Calculated properties

optB88-vdW//rev-vdW-DF2 in VASP run on khatyrkite (Al₂Cu) finished: formation enthalpy = -0.17 eV per atom; vs experimental value: formation enthalpy -9.75 kcal/mol (298 K)
ωB97M-V//r2SCAN+rVV10 run on SiH3(NMe2) adsorbed on bare wurtzite ZnO(10-10), coverage 0.75 per nm², reacted: split into SiC2H8N (on O and Zn) and H (on Zn), 1 Si-H bond opened (remark: not checked against measurements; other products may be lower) finished: reactive chemisorption energy, gas-phase reference (negative = exothermic) = -2.81 eV
DFT-r2SCAN run on InGaZnO₄ (amorphous, quench rate = 3 K/ps), O atom (bonded to 1 In and 3 Zn; 2.88 Å from the defect) at an O vacancy holding one H (charge +1; as H on metal; the missing O was bonded to 3 Ga; nearest metals Ga at 1.6 Å, Ga at 2.1 Å, Ga at 2.7 Å, Ga at 2.8 Å and In at 3.3 Å) (remark: such values missed their lab check; a learned potential made the glass; includes a lasting rearrangement of the glass) finished: NQCC C_Q for ¹⁷O = 1.63 MHz, quadrupolar asymmetry parameter ηQ = 0.36
DFT-r2SCAN run on sapphire (Al₂O₃), carbon at an interstitial site, total magnetic moment 0 μB for q = +4 and 1 μB for q = +3, metastable configuration at q = +3 (remark: the same atoms are lower as another defect; an unsure charge correction; one vibration describes it poorly; such values missed their lab check) finished: Huang–Rhys S of the final charge state +4 after a vertical transition at the geometry of charge state +3 = 19, accepting-mode phonon energy ħΩ for charge state +4, along the +4/+3 configuration coordinate = 88 meV, accepting-mode phonon energy ħΩ for charge state +3, along the +4/+3 configuration coordinate = 68 meV
ωB97M-V//ωB97X-D3(BJ) run on gas-phase dissociation HfBr(NMe2)3⁻ → Hf(NMe2)3 + Br⁻ (remark: not checked against measurements; the ion is at best metastable; a dipole-bound anion wouldn't show in this basis) finished: E_diss at 0 K = 1.43 eV
RPBE ΔSCF on r2SCAN+rVV10 geometries run on clean NiSi(010) surface (indexed in Pnma with b as the shortest axis), Si atom (bonded to 3 N, and to Ni of the surface) of intact adsorbed SiH(NMe2)3, adsorbed at a surface density of 0.89 × 10¹⁴ per cm² (remark: not checked against measurements; the thin slab distorts; the surface is metastable, as it has a lower form; at best metastable, as a reacted form is lower) finished: core-level Si 2p3/2 binding-energy shift (relative to Si bonded to H and 3 N in gaseous SiH(NMe2)3, after adding the adsorbate-free surface's work function) = -0.08 eV
r2SCAN-D4//ωB97X-D3(BJ) run on gas-phase dissociative electron attachment e⁻ + Si(GeH3)(OMe)3 → Si(GeH3)(OMe)2⁻ + OCH3 (remark: not checked against measurements) finished: thermodynamic threshold energy at 0 K = 3.20 eV
DFT-HSE06 run on cation-deficient wurtzite ZnO with 2.08% of cation sites vacant to compensate Hf on 2.08% of cation sites, fully relaxed, single Zn₄₆HfO₄₈ SQS (remark: not checked against measurements) finished: piezoelectrically stiffened longitudinal sound velocity along the c axis = 6.07 km s⁻¹